F-terminated α-Al2O3(0001) (10.2 F/nm²), reaction Al* + 3 F* + N2H4(g) → Al vacancy + AlF3(N2H4)(g) at a top Al atom (originally bonded to 3 F and 3 O), 1.37 nm² supercell with the surface rebuilt by ωB97M-V//r²SCAN+rVV10 (remark: not checked against measurements; the surface has many rebuilt forms, and lower ones may exist) => overall reaction energy, normalized per atom removed 2.85 eV
Si3H8* dissociation into SiH3SiHSiH3* and H* on Si-terminated NbSi2(10-12) with 5.2 preadsorbed I atoms per nm², slab area 1.53 × 10⁻¹⁴ cm² per cell by harmonic transition-state theory on optB88-vdW//rev-vdW-DF2 (remark: the same calculation in rev-vdW-DF2 missed its lab check on clean surfaces' barriers; the surface itself rearranges; the layer rearranges into a higher form than its reference, and a lower one may exist) => log10 of the reverse reaction rate per site in s⁻¹ at unit coverages and 300 °C 5.2
the reaction Pt(CH2CHCH2)2(g) + 1/2 O2(g) → Pt(s) + 2 CH2CCH2(g) + H2O(g) by ωB97M-V with measured sublimation enthalpies (remark: this method missed its lab check) => Δ_rH(298 K) -1.27 eV
an extra W atom in amorphous LaAlO3, charge 0, mean over cells by r2SCAN (remark: not checked against measurements; a learned potential made the glass) => migration energy barrier to a distance of 10 Å, referenced to the lowest site 2.79 eV